Computed values

Q: What does MACE-MPA-0 (machine-learned potential) give for Ba2AgSb (Fm-3m, #225) (-0.5% biaxial strain in the (110) plane)?
A: The min. optical phonon freq. at Γ (imag. as negative) is 57.64 cm⁻¹.

Q: What does DFT (PBEsol) give for cadmium monosulfide (CdS) (P63mc, #186) (on the lattice of CdSe)?
A: The min. optical phonon freq. at Γ (imag. as negative) is 52.88 cm⁻¹.